Simulation summary

We ran hybrid DFT (HSE06) on monoclinic Zr3Sr2O8 (C2/m) and found that its mean interatomic distance between strontium and its 6 nearest neighbouring atoms is 2.544 Å.
When the (1 1 0) facet of cubic ZnCuPtTa (F-43m) (8.7 Å thick layer) is calculated with hybrid DFT (HSE06), the calculated band gap is 0.0 eV.
We ran HISS on the (1 0 0) facet of cubic HfSeTe (F-43m) (9.7 Å thick layer) and found that its calculated min. direct gap is 0.591 eV.
When the (1 0 0) facet of orthorhombic Ca2RbCl5 (Immm) (10.5 Å thick layer) is calculated with HSE12, the calculated band gap is 5.8 eV.
When a Va_Mg[0] center in tetragonal Ce2MgSi2 (P4/mbm) (30-atom host supercell) is calculated with DFT-PBEsol (remark: doubtful: the average over energy may be far from the value at the Fermi level itself, and can even change the other way), the degree of spin polarisation around E_F is 38.60 %.
When the (1 0 0) facet of inverse perovskite Sr3GeO (Pnma) (10.6 Å thick layer) is calculated with hybrid DFT (HSE06), the calculated band gap is 0.3 eV.
We ran SOGGA on monoclinic Bi3Sb2Se (C2/m) and found that its cell volume per atom is 29 Å^3/atom.
When trigonal Bi2Ga3SbSe6Te3 (P31m) is calculated with PET-OMAD-S (machine-learned potential) (remark: doubtful: it includes the strain energy of another functional's geometry), the ΔE_f is -0.3 eV/atom.